First-principles data

PbInVCl$_{6}$ in No. 149 by r2SCAN+U+rVV10 shifted to the HSE06 gap -> calculated absorption edge offset above E$_{g}$ 0.01 eV, direct-transition absorption onset at α = 10 × 10⁴ cm⁻¹ 3.42 eV, linear absorption coefficient (direct transitions, 589 nm) 1.9 per μm, theoretical maximum power conversion efficiency of a 0.5 μm thick solar cell from direct absorption 21.9 %
SrN$_{2}$ in No. 139 by r2SCAN -> largest spin magnetic moment in an atom-centered sphere 0.27 Bohr magnetons
Li$_{3}$Pd$_{3}$Zn$_{2}$ in No. 160 by r2SCAN -> NN Li–Pd separation 2.58 Å, NN Pd–Zn separation 2.58 Å, NN Li–Zn separation 2.61 Å
BaSr$_{2}$Ag$_{2}$ in No. 11 by r2SCAN -> mean net atomic charge of Ba from Bader analysis 0.99 e, mean net atomic charge of Sr from Bader analysis 1.17 e, mean net atomic charge of Ag from Bader analysis -1.66 e
La$_{3}$Pt$_{7}$Ga$_{4}$ in No. 12 by r2SCAN -> La 5d projected DOS at the Fermi level (states/eV per La atom) 0.42, La 4f projected DOS at the Fermi level (states/eV per La atom) 0.072, Pt 5d projected DOS at the Fermi level (states/eV per Pt atom) 0.20, Ga 4s projected DOS at the Fermi level (states/eV per Ga atom) 0.045, Ga 4p projected DOS at the Fermi level (states/eV per Ga atom) 0.37
BaZr4S8 in R-3m by r2SCAN+rVV10 -> n(Ba 5p) per atom summed over filled states 6.0, band center ε_5p − E$_{F}$ of occupied Ba states -13.94 eV, n(Zr 4d) per atom summed over filled states 2.7, n(S 3p) per atom summed over filled states 4.7, band center ε_3p − E$_{F}$ of occupied S states -3.98 eV
SrPd$_{4}$Sn$_{12}$ in No. 204 by r2SCAN -> absorption cross section per unit volume of a small sphere in water from 400 to 700 nm 13 μm²/μm³, absorption cross section per unit volume of a small sphere in water from 700 to 1350 nm 3.7 μm²/μm³
Cs$_{2}$Sn$_{2}$Sb$_{2}$Te in No. 12 by r2SCAN+rVV10 -> R(450 nm) 30 %, R(550 nm) 28 %, R(633 nm) 33 %, R(650 nm) 36 %